{"compound": "Cs3NiO6", "space_group": "#12", "method": "r2SCAN+U", "density ρ [g/cm^3]": 3.95, "formation energy with respect to competing phases [meV per atom]": 15}
{"compound": "BeLiP", "space_group": "#186", "method": "HSE06", "calculated energy gap [eV]": 2.18}
{"compound": "ZrBeSi2", "space_group": "P4/nmm", "method": "PBE", "V/N [Å³ per atom]": 14.7}
{"compound": "BaLaBiNiO6", "space_group": "I-4", "method": "r2SCAN+U", "V/N [Å³ per atom]": 13.8}
{"compound": "Ni2SiAs", "space_group": "#11", "method": "r2SCAN", "formation enthalpy [eV per atom]": -0.34}
{"compound": "VOF", "space_group": "Pmn21", "method": "r2SCAN", "largest site-resolved magnetic moment [μB]": 1.52, "net magnetization [T]": 0.72, "absolute value of the spin polarization at E_F [%]": 100, "energy gain of the FM state over the most stable alternative spin configuration [meV per magnetic atom]": 4}
{"compound": "double perovskite OsScBa2O6", "system": "species: O2, start: crystal", "method": "r2SCAN", "energy release (−ΔE) on reactive uptake of O2 [eV per molecule]": 0.58, "first-step O2 uptake by mass [%]": 4.0}
{"compound": "PdCoK2F6", "space_group": "#155", "method": "r2SCAN linear response", "magnon bandwidth from linear-response theory [meV]": 362, "Weiss constant θ from linear-response J_ij [K]": -452, "magnon velocity from linear response [km/s]": 39.1, "mean-field Néel temperature T_N from linear-response theory [K]": 919}
{"compound": "Cr4CdMgO8", "space_group": "#216", "method": "PBEsol+DMFT at 600 K", "relative spectral weight of the magnetic ions at the poorer edge of that gap [%]": 82}
{"compound": "AuRb3Ge4", "space_group": "#59", "method": "PBE", "formation enthalpy [eV per atom]": -0.27}
{"compound": "ReGaSi", "space_group": "P4/nmm", "method": "r2SCAN", "bulk modulus B_0 [GPa]": 221}
{"compound": "Be2ScGdSi2", "space_group": "#164", "method": "r2SCAN", "largest site-resolved magnetic moment [μB]": 7.16, "net magnetization [T]": 0.90, "absolute value of the spin polarization at E_F [%]": 32, "energy gain of the FM state over the most stable alternative spin configuration [meV per magnetic atom]": 8}